Compound, Space group, Theory, Remark, Energy relative to the composition-weighted average of ScRh3 and ScAl3 in their Pm-3m forms [meV per atom]
ScAlRh2, P4/mmm, DFT-PBEsol, doubtful: the cell and its end members may not have kept one structure, -513.3